Calculated properties

Formula; Symmetry; Case; Method; Result
Hf2SnSSe5; P3m1, no. 156; ε = +2.4% along [11-20], all other strain components zero; r2SCAN+D3(BJ); "average nearest-neighbour interatomic distance 2.649 Å; minimum distance from Sn to its nearest neighbors 2.686 Å; d_max from Sn to its first coordination shell 2.714 Å"
LaCo2Si2; I4/mmm, no. 139; using the LaOs2Si2 cell parameters; r2SCAN; "average nearest-neighbour interatomic distance 2.524 Å; mean bond length between the Co site and its 4 nearest neighbours 2.335 Å"
BaZnOSe; Cmcm, no. 63; using the BaZnOS cell parameters; r2SCAN; "average nearest-neighbour interatomic distance 2.287 Å; mean bond length between the Se site and its 2 nearest neighbours 2.375 Å"
PdCu4; I4/m, no. 87; ε = +2.25% along [001], all other strain components zero; r2SCAN; "average nearest-neighbour interatomic distance 2.532 Å; minimum distance from Pd to its nearest neighbors 2.598 Å; d_max from Pd to its first coordination shell 2.623 Å"
Ba2SrAl2As4; C2/m, no. 12; using the Ba2CaAl2As4 cell parameters; r2SCAN; "average nearest-neighbour interatomic distance 2.692 Å; mean bond length between the Sr site and its 10 nearest neighbours 3.261 Å"
W5Ta4; C2/m, no. 12; using the W5Mo4 cell parameters; r2SCAN; "average nearest-neighbour interatomic distance 2.712 Å; mean bond length between the Ta site and its 8 nearest neighbours 2.753 Å"
Ba2BiSbO6; R-3, no. 148; (0001)-plane biaxial strain: +2%, cell clamped out of plane; r2SCAN; average nearest-neighbour interatomic distance 2.215 Å
Y2ZrAl6; P6/mmm; on the lattice of Sc2ZrAl6; r2SCAN; "average nearest-neighbour interatomic distance 2.697 Å; mean bond length between the Y site and its 14 nearest neighbours 3.050 Å"
Ti2Se; P4/nmm, no. 129; using the Zr2Se cell parameters; r2SCAN; "average nearest-neighbour interatomic distance 2.639 Å; mean bond length between the Ti site and its 10 nearest neighbours 3.000 Å"
Sc2CuGa3; P3m1, no. 156; using the Sc2AuGa3 cell parameters; r2SCAN; "average nearest-neighbour interatomic distance 2.660 Å; mean bond length between the Cu site and its 10 nearest neighbours 2.813 Å"
orthorhombic tin monosulfide; Pnma, no. 62; (001)-plane biaxial strain: +3%, cell clamped out of plane; HSE06; "average nearest-neighbour interatomic distance 2.605 Å; minimum distance from Sn to its nearest neighbors 2.605 Å; d_max from Sn to its first coordination shell 2.675 Å"
NaGeAs; R3m, no. 160; using the NaGeP cell parameters; r2SCAN; "average nearest-neighbour interatomic distance 2.634 Å; mean bond length between the As site and its 3 nearest neighbours 2.449 Å"
CaGaH5; P21; +3% biaxial strain in the (001) plane, other dimensions held; r2SCAN; "average nearest-neighbour interatomic distance 1.820 Å; minimum distance from H to its nearest neighbors 1.563 Å; d_max from H to its first coordination shell 2.624 Å"
SrCaO2; P4/mmm, no. 123; using the CaCdO2 cell parameters; HSE06; "average nearest-neighbour interatomic distance 2.368 Å; mean bond length between the Sr site and its 6 nearest neighbours 2.373 Å"
GaB3N3As; R3m, no. 160; using the AlB3N3As cell parameters; r2SCAN; "average nearest-neighbour interatomic distance 1.611 Å; mean bond length between the Ga site and its 3 nearest neighbours 1.867 Å"
CaS3; Aea2; -2.25% biaxial strain in the (001) plane, other dimensions held; r2SCAN; "average nearest-neighbour interatomic distance 2.261 Å; minimum distance from S to its nearest neighbors 2.068 Å; d_max from S to its first coordination shell 2.068 Å"
FeRhSi2; P4/mmm; on the lattice of FeCoSi2; r2SCAN; "average nearest-neighbour interatomic distance 2.376 Å; mean bond length between the Rh site and its 8 nearest neighbours 2.376 Å"
cadmium metatantalate; Imm2, no. 44; using the ZnTa2O6 cell parameters; HSE06; "average nearest-neighbour interatomic distance 1.947 Å; mean bond length between the Cd site and its 5 nearest neighbours 2.232 Å"
COSe; R3m; on the lattice of COS; HSE06+D3; "average nearest-neighbour interatomic distance 1.339 Å; mean distance between the Se site and its first-shell neighbors 1.700 Å"
SrCdOSe; P63mc; on the lattice of BaCdOSe; r2SCAN; "average nearest-neighbour interatomic distance 2.393 Å; mean bond length between the Sr site and its 3 nearest neighbours 2.560 Å"
Sn5Pb3Si2; Cm, no. 8; using the Sn5Ge3Si2 cell parameters; r2SCAN; "average nearest-neighbour interatomic distance 2.580 Å; mean bond length between the Pb site and its 4 nearest neighbours 2.726 Å"
InGa3Al4As8; R3m; on the lattice of InGa3Al4P8; PBEsol; "average nearest-neighbour interatomic distance 2.373 Å; mean bond length between the As site and its 4 nearest neighbours 2.387 Å"
Ti2CuAl3; R-3m, no. 166; (11-20)-plane biaxial strain: +2.25%, cell clamped out of plane; r2SCAN; "average nearest-neighbour interatomic distance 2.657 Å; minimum distance from Al to its nearest neighbors 2.512 Å; d_max from Al to its first coordination shell 2.619 Å"
YCuNiP2; I-4m2, no. 119; using the CaCuNiP2 cell parameters; r2SCAN; "average nearest-neighbour interatomic distance 2.449 Å; mean bond length between the Y site and its 16 nearest neighbours 3.043 Å"
rock-salt titanium carbide; Fm-3m, no. 225; ε = +1.5% along [110], all other strain components zero; r2SCAN; "average nearest-neighbour interatomic distance 2.164 Å; minimum distance from Ti to its nearest neighbors 2.164 Å; d_max from Ti to its first coordination shell 2.180 Å"
Cu7Ge; Fm-3m, no. 225; shear strain of +2.25% between the [110] and [001] directions; r2SCAN; "average nearest-neighbour interatomic distance 2.540 Å; minimum distance from Ge to its nearest neighbors 2.540 Å; d_max from Ge to its first coordination shell 2.581 Å"
Cd3HgZn3Se7; R3m, no. 160; using the Cd3HgZn3S7 cell parameters; r2SCAN; "average nearest-neighbour interatomic distance 2.427 Å; mean bond length between the Se site and its 4 nearest neighbours 2.464 Å"
alpha-PbO2-type tin dioxide; -; (001)-plane biaxial strain: +2.4%, cell clamped out of plane; r2SCAN; "average nearest-neighbour interatomic distance 2.073 Å; minimum distance from O to its nearest neighbors 2.073 Å; d_max from O to its first coordination shell 2.147 Å"
Ag2CuSbO4; P1, no. 1; using the Ag2CuAsO4 cell parameters; PBEsol; "average nearest-neighbour interatomic distance 1.988 Å; mean bond length between the Sb site and its 4 nearest neighbours 1.913 Å"
Sc3InN4; Pmmm, no. 47; (010)-plane biaxial strain: +2.4%, cell clamped out of plane; r2SCAN; "average nearest-neighbour interatomic distance 2.279 Å; minimum distance from Sc to its nearest neighbors 2.278 Å; d_max from Sc to its first coordination shell 2.338 Å"
WMo2; P4/nmm, no. 129; using the TaMo2 cell parameters; r2SCAN; "average nearest-neighbour interatomic distance 2.767 Å; mean bond length between the W site and its 14 nearest neighbours 2.955 Å"
Hf2Ag; I4/mmm, no. 139; using the Ti2Ag cell parameters; r2SCAN; "average nearest-neighbour interatomic distance 2.852 Å; mean bond length between the Hf site and its 12 nearest neighbours 2.899 Å"